First-principles data

[r²SCAN] Fe1 Pt2 Ti1 (P4/mmm): net magnetization = 0.40 T, spin polarization of the density of states at the Fermi level = -53 %
[r²SCAN] Co3 Mn1 Sb12 (R-3): net magnetization = 0.061 T, spin polarization of the density of states at the Fermi level = -96 %
[r2SCAN+rVV10] KTi2Se4 (P2/m): net magnetization = 0.064 T, spin polarization of the density of states at the Fermi level = 96 %
[r²SCAN] Fe3 Ni12 Ti1 (P4/mmm): net magnetization = 1.08 T, spin polarization of the density of states at the Fermi level = -61 %